Relaxed structures from a DFT study of H2 adsorbed on Al-terminated RuAl(100) precovered with 20.5 H per nm²

They can include metastable forms and reference structures, such as a clean host or a free molecule. Learned potentials proposed many of the starting structures, and made any amorphous part.

A slab (Al48H24Ru36), relaxed in rev-vdW-DF2 with the first 48 atoms held:
108
Lattice="10.7907 0 0 -4.1503 9.9606 0 0 0 25" pbc="T T F"
Al 0 0 6
Al 4.15 0.83 6
Al 8.3 1.66 6
Al 1.66 2.49 6
Al 5.81 3.32 6
Al -0.83 4.15 6
Al 3.32 4.98 6
Al 7.471 5.81 6
Al 0.83 6.64 6
Al 4.98 7.471 6
Al -1.66 8.3 6
Al 2.49 9.131 6
Ru 2.075 0.415 7.496
Ru 6.225 1.245 7.496
Ru -0.415 2.075 7.496
Ru 3.735 2.905 7.496
Ru 7.886 3.735 7.496
Ru 1.245 4.565 7.496
Ru 5.395 5.395 7.496
Ru -1.245 6.225 7.496
Ru 2.905 7.056 7.496
Ru 7.055 7.886 7.496
Ru 0.415 8.716 7.496
Ru 4.565 9.546 7.496
Al 0 0 8.993
Al 4.15 0.83 8.993
Al 8.3 1.66 8.993
Al 1.66 2.49 8.993
Al 5.81 3.32 8.993
Al -0.83 4.15 8.993
Al 3.32 4.98 8.993
Al 7.471 5.81 8.993
Al 0.83 6.64 8.993
Al 4.98 7.471 8.993
Al -1.66 8.3 8.993
Al 2.49 9.131 8.993
Ru 2.075 0.415 10.489
Ru 6.225 1.245 10.489
Ru -0.415 2.075 10.489
Ru 3.735 2.905 10.489
Ru 7.886 3.735 10.489
Ru 1.245 4.565 10.489
Ru 5.395 5.395 10.489
Ru -1.245 6.225 10.489
Ru 2.905 7.056 10.489
Ru 7.055 7.886 10.489
Ru 0.415 8.716 10.489
Ru 4.565 9.546 10.489
Al 0 0 11.938
Al 5.81 3.321 11.925
Al 4.155 0.827 11.969
Al 8.301 1.66 11.97
Al 1.651 2.492 11.969
Al -0.82 4.161 11.971
Al 3.315 4.984 11.978
Al 7.475 5.807 11.969
Al 0.831 6.64 11.987
Al 4.976 7.478 11.969
Al -1.655 8.297 11.978
Al 2.484 9.117 11.971
Ru 2.086 0.418 13.506
Ru 6.23 1.229 13.507
Ru -0.422 2.085 13.51
Ru 3.717 2.898 13.506
Ru 7.902 3.737 13.507
Ru 1.248 4.56 13.52
Ru 5.395 5.415 13.506
Ru -1.249 6.224 13.516
Ru 2.911 7.055 13.52
Ru 7.057 7.874 13.507
Ru 0.415 8.72 13.516
Ru 4.554 9.548 13.511
Al 5.807 3.323 14.636
Al -4.147 9.958 14.695
Al 8.297 1.663 14.945
Al 1.656 2.496 14.95
Al -1.646 8.291 14.943
Al 4.151 0.82 14.957
Al -0.821 4.162 14.966
Al 3.31 4.987 14.953
Al 7.48 5.814 14.957
Al 0.83 6.64 14.952
Al 4.974 7.473 14.95
Al 2.483 9.118 14.966
H 2.071 0.408 15.177
H 6.227 1.25 15.182
H -0.424 2.067 15.181
H 3.734 2.901 15.18
H 7.881 3.732 15.182
H 1.249 4.558 15.188
H 5.399 5.398 15.18
H -1.248 6.227 15.184
H 2.913 7.055 15.188
H 7.061 7.893 15.177
H 0.412 8.718 15.184
H 4.569 9.558 15.181
H 4.179 0.892 16.546
H 8.304 1.658 16.539
H 1.597 2.383 16.541
H 3.389 4.935 16.542
H 7.425 5.76 16.546
H 0.83 6.641 16.54
H 5.054 7.57 16.541
H -1.726 8.345 16.532
H -0.835 4.134 16.553
H 2.503 9.142 16.553
H 0.23 0.32 16.753
H 6.437 9.638 16.755

A slab (Al48H24Ru36), relaxed in rev-vdW-DF2 with the first 48 atoms held:
108
Lattice="10.7907 0 0 -4.1503 9.9606 0 0 0 25" pbc="T T F"
Al 0 0 6
Al 4.15 0.83 6
Al 8.3 1.66 6
Al 1.66 2.49 6
Al 5.81 3.32 6
Al -0.83 4.15 6
Al 3.32 4.98 6
Al 7.471 5.81 6
Al 0.83 6.64 6
Al 4.98 7.471 6
Al -1.66 8.3 6
Al 2.49 9.131 6
Ru 2.075 0.415 7.496
Ru 6.225 1.245 7.496
Ru -0.415 2.075 7.496
Ru 3.735 2.905 7.496
Ru 7.886 3.735 7.496
Ru 1.245 4.565 7.496
Ru 5.395 5.395 7.496
Ru -1.245 6.225 7.496
Ru 2.905 7.056 7.496
Ru 7.055 7.886 7.496
Ru 0.415 8.716 7.496
Ru 4.565 9.546 7.496
Al 0 0 8.993
Al 4.15 0.83 8.993
Al 8.3 1.66 8.993
Al 1.66 2.49 8.993
Al 5.81 3.32 8.993
Al -0.83 4.15 8.993
Al 3.32 4.98 8.993
Al 7.471 5.81 8.993
Al 0.83 6.64 8.993
Al 4.98 7.471 8.993
Al -1.66 8.3 8.993
Al 2.49 9.131 8.993
Ru 2.075 0.415 10.489
Ru 6.225 1.245 10.489
Ru -0.415 2.075 10.489
Ru 3.735 2.905 10.489
Ru 7.886 3.735 10.489
Ru 1.245 4.565 10.489
Ru 5.395 5.395 10.489
Ru -1.245 6.225 10.489
Ru 2.905 7.056 10.489
Ru 7.055 7.886 10.489
Ru 0.415 8.716 10.489
Ru 4.565 9.546 10.489
Al 4.143 0.828 11.92
Al 8.311 1.663 11.931
Al 1.665 2.496 11.969
Al 5.81 3.328 11.968
Al -0.827 4.155 11.978
Al 3.317 4.992 11.978
Al 7.47 5.819 11.979
Al 0.832 6.629 11.979
Al 4.981 7.463 11.98
Al -1.663 8.294 11.976
Al 2.492 9.124 11.97
Al 6.632 9.955 11.968
Ru 2.054 0.412 13.501
Ru 6.231 1.249 13.5
Ru -0.399 2.075 13.506
Ru 3.736 2.92 13.506
Ru 7.881 3.742 13.507
Ru 1.247 4.559 13.521
Ru 5.396 5.392 13.516
Ru -1.245 6.225 13.52
Ru 2.904 7.061 13.52
Ru 7.054 7.89 13.517
Ru 0.42 8.702 13.509
Ru 4.564 9.539 13.512
Al 4.137 0.828 14.641
Al 8.315 1.665 14.7
Al 5.806 3.344 14.947
Al -0.826 4.161 14.943
Al 2.496 9.114 14.945
Al 1.66 2.499 14.957
Al 3.317 4.993 14.963
Al 7.468 5.82 14.955
Al 0.832 6.63 14.962
Al 4.984 7.46 14.96
Al -1.665 8.287 14.954
Al 6.644 9.949 14.954
H 2.072 0.415 15.175
H 6.213 1.252 15.177
H -0.405 2.068 15.176
H 3.745 2.898 15.182
H 7.881 3.733 15.178
H 1.241 4.556 15.19
H 5.399 5.391 15.184
H -1.246 6.218 15.188
H 2.904 7.062 15.188
H 7.054 7.891 15.185
H 0.418 8.726 15.185
H 4.567 9.553 15.184
H 10.728 0.049 16.543
H 1.719 2.436 16.545
H 5.835 3.217 16.537
H -0.896 4.036 16.534
H 3.331 4.968 16.549
H 7.472 5.795 16.543
H 0.828 6.645 16.55
H 4.971 7.491 16.547
H -1.626 8.375 16.542
H 2.496 9.271 16.537
H 8.55 2.029 16.741
H 8.138 1.373 16.756

A slab (Al48H24Ru36), relaxed in rev-vdW-DF2 with the first 48 atoms held:
108
Lattice="10.7907 0 0 -4.1503 9.9606 0 0 0 25" pbc="T T F"
Al 0 0 6
Al 4.15 0.83 6
Al 8.3 1.66 6
Al 1.66 2.49 6
Al 5.81 3.32 6
Al -0.83 4.15 6
Al 3.32 4.98 6
Al 7.471 5.81 6
Al 0.83 6.64 6
Al 4.98 7.471 6
Al -1.66 8.3 6
Al 2.49 9.131 6
Ru 2.075 0.415 7.496
Ru 6.225 1.245 7.496
Ru -0.415 2.075 7.496
Ru 3.735 2.905 7.496
Ru 7.886 3.735 7.496
Ru 1.245 4.565 7.496
Ru 5.395 5.395 7.496
Ru -1.245 6.225 7.496
Ru 2.905 7.056 7.496
Ru 7.055 7.886 7.496
Ru 0.415 8.716 7.496
Ru 4.565 9.546 7.496
Al 0 0 8.993
Al 4.15 0.83 8.993
Al 8.3 1.66 8.993
Al 1.66 2.49 8.993
Al 5.81 3.32 8.993
Al -0.83 4.15 8.993
Al 3.32 4.98 8.993
Al 7.471 5.81 8.993
Al 0.83 6.64 8.993
Al 4.98 7.471 8.993
Al -1.66 8.3 8.993
Al 2.49 9.131 8.993
Ru 2.075 0.415 10.489
Ru 6.225 1.245 10.489
Ru -0.415 2.075 10.489
Ru 3.735 2.905 10.489
Ru 7.886 3.735 10.489
Ru 1.245 4.565 10.489
Ru 5.395 5.395 10.489
Ru -1.245 6.225 10.489
Ru 2.905 7.056 10.489
Ru 7.055 7.886 10.489
Ru 0.415 8.716 10.489
Ru 4.565 9.546 10.489
Al 1.663 2.494 11.93
Al 6.638 9.957 11.918
Al 4.162 0.829 11.972
Al 8.289 1.663 11.972
Al 5.823 3.322 11.979
Al -0.836 4.16 11.972
Al 3.325 4.987 11.974
Al 7.476 5.794 11.976
Al 0.826 6.653 11.979
Al 4.976 7.464 11.973
Al -1.653 8.292 11.972
Al 2.473 9.129 11.976
Ru 2.083 0.413 13.51
Ru 6.224 1.246 13.521
Ru -0.42 2.082 13.51
Ru 3.748 2.909 13.5
Ru 7.897 3.728 13.526
Ru 1.244 4.58 13.499
Ru 5.399 5.395 13.513
Ru -1.244 6.225 13.521
Ru 2.903 7.059 13.513
Ru 7.061 7.863 13.494
Ru 0.403 8.723 13.526
Ru 4.542 9.542 13.494
Al 6.622 9.933 14.629
Al 1.676 2.514 14.69
Al 3.331 4.996 14.939
Al 4.973 7.46 14.947
Al 4.167 0.832 14.954
Al 8.283 1.659 14.962
Al 5.817 3.326 14.957
Al -0.835 4.166 14.954
Al 7.469 5.8 14.962
Al 0.833 6.649 14.957
Al -1.655 8.284 14.962
Al 2.481 9.125 14.962
H 2.027 0.437 15.192
H 6.221 1.246 15.189
H -0.377 2.039 15.192
H 3.737 2.919 15.17
H 7.899 3.729 15.194
H 1.257 4.574 15.17
H 5.397 5.395 15.181
H -1.243 6.222 15.189
H 2.904 7.056 15.181
H 7.054 7.878 15.168
H 0.403 8.726 15.194
H 4.559 9.542 15.168
H 4.031 0.912 16.543
H 8.387 1.607 16.549
H 5.802 3.312 16.545
H -0.708 4.07 16.542
H 3.279 4.921 16.528
H 7.481 5.812 16.549
H 0.825 6.63 16.545
H 5.025 7.538 16.535
H -1.743 8.36 16.549
H 2.487 9.14 16.549
H 2.007 2.319 16.768
H 1.364 2.753 16.768

A slab (Al48H24Ru36), relaxed in rev-vdW-DF2 with the first 48 atoms held:
108
Lattice="10.7907 0 0 -4.1503 9.9606 0 0 0 25" pbc="T T F"
Al 0 0 6
Al 4.15 0.83 6
Al 8.3 1.66 6
Al 1.66 2.49 6
Al 5.81 3.32 6
Al -0.83 4.15 6
Al 3.32 4.98 6
Al 7.471 5.81 6
Al 0.83 6.64 6
Al 4.98 7.471 6
Al -1.66 8.3 6
Al 2.49 9.131 6
Ru 2.075 0.415 7.496
Ru 6.225 1.245 7.496
Ru -0.415 2.075 7.496
Ru 3.735 2.905 7.496
Ru 7.886 3.735 7.496
Ru 1.245 4.565 7.496
Ru 5.395 5.395 7.496
Ru -1.245 6.225 7.496
Ru 2.905 7.056 7.496
Ru 7.055 7.886 7.496
Ru 0.415 8.716 7.496
Ru 4.565 9.546 7.496
Al 0 0 8.993
Al 4.15 0.83 8.993
Al 8.3 1.66 8.993
Al 1.66 2.49 8.993
Al 5.81 3.32 8.993
Al -0.83 4.15 8.993
Al 3.32 4.98 8.993
Al 7.471 5.81 8.993
Al 0.83 6.64 8.993
Al 4.98 7.471 8.993
Al -1.66 8.3 8.993
Al 2.49 9.131 8.993
Ru 2.075 0.415 10.489
Ru 6.225 1.245 10.489
Ru -0.415 2.075 10.489
Ru 3.735 2.905 10.489
Ru 7.886 3.735 10.489
Ru 1.245 4.565 10.489
Ru 5.395 5.395 10.489
Ru -1.245 6.225 10.489
Ru 2.905 7.056 10.489
Ru 7.055 7.886 10.489
Ru 0.415 8.716 10.489
Ru 4.565 9.546 10.489
Al 1.66 2.49 11.927
Al 2.49 9.131 11.927
Al 4.15 0.83 11.971
Al 8.292 1.663 11.969
Al 5.819 3.333 11.972
Al -0.835 4.154 11.979
Al 3.326 4.974 11.969
Al 7.471 5.81 11.99
Al 0.824 6.647 11.969
Al 4.985 7.467 11.979
Al -1.669 8.287 11.972
Al -4.142 9.958 11.969
Ru 2.081 0.399 13.511
Ru 6.219 1.262 13.511
Ru -0.433 2.068 13.506
Ru 3.753 2.906 13.511
Ru 7.887 3.731 13.52
Ru 1.245 4.584 13.506
Ru 5.39 5.395 13.52
Ru -1.24 6.225 13.521
Ru 2.906 7.037 13.506
Ru 7.053 7.89 13.52
Ru 0.397 8.715 13.511
Ru 4.583 9.552 13.506
Al 1.656 2.493 14.64
Al 2.494 9.128 14.64
Al 4.15 0.83 14.957
Al 8.298 1.669 14.966
Al 5.82 3.334 14.974
Al -0.84 4.157 14.955
Al 3.329 4.981 14.966
Al 7.47 5.81 14.954
Al 0.822 6.639 14.966
Al 4.991 7.463 14.956
Al -1.67 8.287 14.974
Al 6.643 9.952 14.965
H 2.077 0.421 15.185
H 6.223 1.24 15.185
H -0.409 2.074 15.179
H 3.731 2.901 15.185
H 7.889 3.733 15.187
H 1.248 4.561 15.18
H 5.392 5.398 15.187
H -1.242 6.222 15.188
H 2.903 7.06 15.18
H 7.051 7.888 15.187
H 0.419 8.72 15.185
H 4.56 9.546 15.18
H 4.15 0.83 16.549
H -0.76 4.1 16.542
H 7.466 5.81 16.541
H 4.912 7.516 16.543
H 0.035 0.066 16.552
H 8.265 1.594 16.553
H 5.805 3.312 16.56
H 3.273 4.922 16.553
H 0.88 6.7 16.553
H -1.656 8.312 16.559
H -1.697 6.098 18.696
H -1.121 6.149 19.175

A slab (Al48H22Ru36), relaxed in rev-vdW-DF2 with the first 48 atoms held:
106
Lattice="10.7907 0 0 -4.1503 9.9606 0 0 0 25" pbc="T T F"
Al 0 0 6
Al 4.15 0.83 6
Al 8.3 1.66 6
Al 1.66 2.49 6
Al 5.81 3.32 6
Al -0.83 4.15 6
Al 3.32 4.98 6
Al 7.471 5.81 6
Al 0.83 6.64 6
Al 4.98 7.471 6
Al -1.66 8.3 6
Al 2.49 9.131 6
Ru 2.075 0.415 7.496
Ru 6.225 1.245 7.496
Ru -0.415 2.075 7.496
Ru 3.735 2.905 7.496
Ru 7.886 3.735 7.496
Ru 1.245 4.565 7.496
Ru 5.395 5.395 7.496
Ru -1.245 6.225 7.496
Ru 2.905 7.056 7.496
Ru 7.055 7.886 7.496
Ru 0.415 8.716 7.496
Ru 4.565 9.546 7.496
Al 0 0 8.993
Al 4.15 0.83 8.993
Al 8.3 1.66 8.993
Al 1.66 2.49 8.993
Al 5.81 3.32 8.993
Al -0.83 4.15 8.993
Al 3.32 4.98 8.993
Al 7.471 5.81 8.993
Al 0.83 6.64 8.993
Al 4.98 7.471 8.993
Al -1.66 8.3 8.993
Al 2.49 9.131 8.993
Ru 2.075 0.415 10.489
Ru 6.225 1.245 10.489
Ru -0.415 2.075 10.489
Ru 3.735 2.905 10.489
Ru 7.886 3.735 10.489
Ru 1.245 4.565 10.489
Ru 5.395 5.395 10.489
Ru -1.245 6.225 10.489
Ru 2.905 7.056 10.489
Ru 7.055 7.886 10.489
Ru 0.415 8.716 10.489
Ru 4.565 9.546 10.489
Al 0 0 11.927
Al 5.811 3.32 11.927
Al 4.159 0.827 11.969
Al 8.3 1.66 11.971
Al 1.652 2.493 11.969
Al -0.821 4.164 11.972
Al 3.315 4.984 11.979
Al 7.476 5.803 11.969
Al 0.83 6.64 11.99
Al 4.974 7.477 11.969
Al -1.655 8.297 11.979
Al 2.481 9.117 11.972
Ru 2.093 0.422 13.505
Ru 6.232 1.229 13.511
Ru -0.421 2.092 13.51
Ru 3.718 2.898 13.506
Ru 7.903 3.736 13.511
Ru 1.247 4.561 13.52
Ru 5.395 5.414 13.506
Ru -1.25 6.226 13.52
Ru 2.91 7.056 13.52
Ru 7.056 7.867 13.505
Ru 0.413 8.72 13.52
Ru 4.548 9.545 13.51
Al 5.806 3.323 14.639
Al -4.146 9.958 14.639
Al 4.152 0.822 14.965
Al 8.301 1.66 14.957
Al 1.658 2.499 14.965
Al -0.82 4.164 14.974
Al 3.31 4.987 14.956
Al 7.479 5.812 14.965
Al 0.83 6.641 14.955
Al 4.972 7.47 14.965
Al -1.65 8.294 14.955
Al 2.481 9.116 14.974
H 2.069 0.416 15.179
H 6.228 1.25 15.185
H -0.417 2.069 15.184
H 3.741 2.904 15.18
H 7.882 3.731 15.185
H 1.249 4.563 15.187
H 5.398 5.39 15.18
H -1.249 6.229 15.187
H 2.909 7.053 15.187
H 7.052 7.892 15.179
H 0.41 8.718 15.187
H 4.571 9.551 15.184
H 8.302 1.659 16.549
H 3.389 4.934 16.543
H 0.83 6.641 16.542
H -1.731 8.348 16.542
H 4.185 0.896 16.552
H 1.624 2.423 16.552
H -0.835 4.141 16.559
H 7.423 5.753 16.552
H 5.028 7.529 16.552
H 2.497 9.139 16.559
